When a slab cut parallel to the (001) plane of aluminum nitride (~8 Å thick, outermost Al replaced by Sc) is calculated with rSCAN, the E_vac − E_CBM is 1.75 eV.